MS1 predicts that Hg$_{3}$HfSe$_{2}$Br$_{6}$ (P2$_{1}$/c) (remark: doubtful: it includes the strain energy of another functional's geometry) has an energy of formation of -0.88 eV per atom.
Experiment gives ZrI2 (phase not stated) a formation enthalpy of -259 kJ/mol (298 K). r2SCAN+D3(BJ) predicts that ZrI2 (R-3) has an energy of formation of -1.20 eV per atom.
PET-OMAD-S (machine-learned potential) gives LaPdSn$_{4}$ (Cmcm) an energy of formation of -0.58 eV per atom.
r²SCAN predicts that ScMn$_{3}$S$_{4}$ (R-3m) has an energy of formation of -1.31 eV per atom.
GGA-PBEsol predicts that NaLi$_{3}$Ta$_{4}$O$_{12}$ (Im-3) has an energy of formation of -2.77 eV per atom.
r²SCAN predicts that Co$_{2}$CuPtNi$_{2}$Si$_{6}$ (Pm) has an energy of formation of -0.26 eV per atom.
HSE gives Mn$_{2}$GeAl (P4/mmm) (remark: doubtful: it includes the strain energy of another functional's geometry) an energy of formation of 0.35 eV per atom.
In the lab, HfO2 (phase not stated) shows a formation enthalpy of -271.5 kcal/mol (298 K). AM05 gives HfO$_{2}$ (Pbca) (remark: doubtful: it includes the strain energy of another functional's geometry) an energy of formation of -3.43 eV per atom.
GGA-PBEsol gives LaNi$_{7}$O$_{12}$ (Im-3) (remark: doubtful) an energy of formation of -1.21 eV per atom.
HSE predicts that NaBaAgSnS$_{4}$ (I-4) has an energy of formation of -1.09 eV per atom.
GGA-PBEsol gives HfMnIr (Imma) an energy of formation of -0.65 eV per atom.
PET-MAD-S 1.6 (machine-learned potential) predicts that Ca$_{2}$Sn$_{2}$SeS$_{3}$ (I4/mmm) has an energy of formation of -1.42 eV per atom.
AM05 gives Zn$_{2}$Cd$_{3}$SeTe$_{4}$ (Cm) (remark: doubtful: it includes the strain energy of another functional's geometry) an energy of formation of -0.32 eV per atom.
PBE+U predicts that Mn$_{2}$CuF$_{6}$ (P4$_{2}$/mnm) has an energy of formation of -2.58 eV per atom.
MACE-MPA-0 (machine-learned potential) gives Mo$_{2}$PtCo$_{5}$ (Amm2) an energy of formation of -0.07 eV per atom.
HSE predicts that ZrPd$_{5}$In (P4/mmm) has an energy of formation of -0.83 eV per atom.
HSE predicts that AgAl2Se4 (P-42m) has an energy of formation of -0.68 eV per atom.
PBEsol+D3 predicts that BaCaPH (P63mc) has an energy of formation of -0.92 eV per atom.
DFT-LDA predicts that C$_{12}$H$_{12}$F$_{12}$ (P-1) (remark: doubtful: it includes the strain energy of another functional's geometry) has an energy of formation of -0.93 eV per atom.
rVV10 gives C8H5ClAs4 (P-1) an energy of formation of 0.27 eV per atom.
Experiment gives TiTe2 (P-3m1) a formation enthalpy of -50.9 kcal/mol. r2SCAN+D3(BJ) predicts that TiTe$_{2}$ (Pa-3) has an energy of formation of -0.60 eV per atom.
SevenNet-0 (machine-learned potential) gives Nb$_{4}$W$_{2}$PtCu (R-3m) an energy of formation of -0.08 eV per atom.
r2SCAN+D3(BJ) gives BaSb$_{5}$O$_{8}$ (P4/m) an energy of formation of -1.40 eV per atom.
r²SCAN predicts that Cs$_{2}$Te$_{5}$ (C2/m) has an energy of formation of -0.69 eV per atom.
In the lab, SiC (β, cubic, F-43m) shows a formation enthalpy of -65.3 kJ/mol (298 K). WC gives SiC (P3m1) (remark: doubtful: it includes the strain energy of another functional's geometry) an energy of formation of 0.49 eV per atom.
HSE gives VPdCoNi (Pmmm) (remark: doubtful: it includes the strain energy of another functional's geometry) an energy of formation of 0.12 eV per atom.
SevenNet-0 (machine-learned potential) gives HoAs$_{2}$O$_{4}$Cl (P4/mmm) an energy of formation of -1.80 eV per atom.
r²SCAN gives Pt$_{5}$Ag$_{4}$ (I4/mmm) an energy of formation of 0.00 eV per atom.
r2SCAN+rVV10 predicts that HfWO$_{4}$ (I-4m2) (remark: doubtful: it includes the strain energy of another functional's geometry) has an energy of formation of -2.76 eV per atom.
DFT-LDA predicts that TlRhSe2 (R-3m) (remark: doubtful: it includes the strain energy of another functional's geometry) has an energy of formation of -0.35 eV per atom.
mBEEF gives HfFeCu$_{4}$ (F-43m) an energy of formation of -0.01 eV per atom.
SCAN predicts that CaAgTeF (P4/nmm) (remark: doubtful: it includes the strain energy of another functional's geometry) has an energy of formation of -2.04 eV per atom.